Ge2Si3C3Sn2 in #156, neutral Si on the C site (Si_{C}) (site 2 of 3), 30-atom simulation cell by GGA-PBE -> DOS within ~0.4 eV of EF 0.106 states/eV per atom
B1 lead monotelluride, (001) surface plane, film 12.9 angstroms in thickness by GGA-PBEsol -> surface energy γ 0.23 J m-2
SnGeP4O14 in P1, Si substituting for P (site 3 of 4), 25% Si by GGA-PBEsol -> cell spin magnetic moment 1 μB, max. atomic spin moment ms 0.239 μB
hexagonal graphite (carbon) by rev-vdW-DF2 -> lattice parameter a 2.466 angstrom, cell parameter along the c axis 6.615 angstrom [measured: a = 2.461, c = 6.707 Å (graphite α, hexagonal, 293 K)]
PtAsBr in #156, sheet, 3 monolayers by PBE+D3(BJ) (remark: doubtful: the smearing may have much effect on the result) -> VBM depth below vacuum 5.39 eV
SrZnPF in #129, (100) surface plane, film 6.1 angstroms in thickness by PET-OMat-S (machine-learned potential) -> surface energy γ 0.72 J m-2
Cd6Te3S2Se in #8 by Stillinger-Weber (force field) -> K0 49 GPa
cinnabar HgTe in P3121, (10-10) surface, 6.5 Å film by GGA-PBEsol -> avg. NN distance rNN 2.740 angstrom, geometric slab thickness excluding atomic radii 4.329 angstrom, min. internuclear distance 2.713 angstrom
indium mononitride, substitutional Cd on the In site (Cd_{In}), dopant: Cd, 25% by PBE+D3(BJ) -> theoretical HOMO-LUMO gap 0.000 eV
β-PbO in Pbcm, neutral O vacancy, 32-atom cell, Pb-rich by rVV10 -> formation energy E_f 0.93 eV
TaNbP2 in #25 by r²SCAN (remark: doubtful: the average over energy may be far from the value at the Fermi level itself, and can even change the other way) -> DOS within ~0.4 eV of EF 0.212 states/eV per atom
Zr2TeSe3, sheet by HSE (remark: doubtful: the step to a band edge, which was taken from another method's bands, may not hold here) -> VBM depth below vacuum 5.19 eV
CsYCdTe2Se in #63 by GGA-PBE -> E_f -1.19 eV atom⁻¹
Ga4AlAs5 in I-4 by HSE06@PBE -> theoretical widest DOS gap near the Fermi level EF 1.441 eV, theoretical HOMO-LUMO gap 1.441 eV [measured: Al0.2Ga0.8As (alloy, F-43m): band gap = 1.76 eV (film, low temperature, -400 mV bias, photocurrent onset)]
NaCoF4 in Cmmm by DFT-LDA -> max. atomic spin moment ms 3.117 μB
BiCuSeO in #129, (100) surface plane, film 7.9 angstroms in thickness by GGA-PBE -> electron affinity 3.78 eV
PtNiGeSi in #11, neutral Ge on the Pt site (Ge_{Pt}), 32-atom simulation cell by r2SCAN+rVV10 -> DOS within ~0.4 eV of EF 0.361 states/eV per atom
cubic Laves phase HfZn2, substitutional vanadium on the Hf site, 1 in every 8 substituted by r²SCAN -> DOS within ~0.4 eV of EF 0.846 states/eV per atom, cell spin magnetic moment 0.000 μB, max. atomic spin moment ms 0.001 μB
ScAl3N4 in #221, neutral N monovacancy (V_{N}) (next to 4 Al and 2 Sc), 32-atom simulation cell by GGA-PBE (remark: doubtful) -> cell spin magnetic moment 0.462 μB, max. atomic spin moment ms 0.037 μB
MoPt2-type VPt2, (001) surface plane, film 8.4 angstroms in thickness by GGA-PBEsol -> DOS within ~0.2 eV of EF 1.284 states/eV per atom
Zr3CN2 in #71, (010) surface plane, film 9.3 angstroms in thickness by PW91 -> DOS within ~0.2 eV of EF 0.245 states/eV per atom
Li2SO in #186 by GGA-PBE (remark: doubtful: the cell and its end members may not have kept one structure) -> formation energy referenced to the P63/mmc phases of LiO and LiS 64.28 meV/atom
CdI2-type anhydrous magnesium chloride, sheet, 1 ML by PBE+D3 -> VBM depth below vacuum 8.29 eV
Mo2SeTe3 in Pmn21 by rev-vdW-DF2 -> theoretical direct band gap 0.813 eV
Bi4AsTe4Cl in #12, sheet, 2 monolayers by PBE+D3(BJ) -> VBM depth below vacuum 4.74 eV
Sn2GeSeTe2 in #156, (11-20) surface plane, film 8.7 angstroms in thickness by GGA-PBE -> VBM depth below vacuum 4.71 eV
InGa5Se6 in Cm, sheet, 2 layers by DFT-LDA (remark: doubtful) -> electron affinity 4.40 eV
HfNiSi2 in Pmn21 by r2SCAN+rVV10+SOC -> DOS within ~0.4 eV of EF 0.280 states/eV per atom
Ga2Al2Sb3As in #160, (11-20) surface plane, film 8.7 angstroms in thickness by GGA-PBE -> electron affinity 3.96 eV
K3AuGe4 in #59 by HSE06@PBE -> theoretical bandgap energy 1.19 eV
Mg2Zn3Te5 in #160, (010) surface plane, film 4.4 angstroms in thickness by HSE06+D3(BJ)-ATM -> theoretical bandgap energy 3.46 eV
Cd2HgZnTe4 in #82, substitutional Bi on the Hg site (Bi_{Hg}), 1 in every 4 substituted by PBE+D3(BJ) -> theoretical widest DOS gap near the Fermi level EF 0.615 eV, theoretical HOMO-LUMO gap 0.000 eV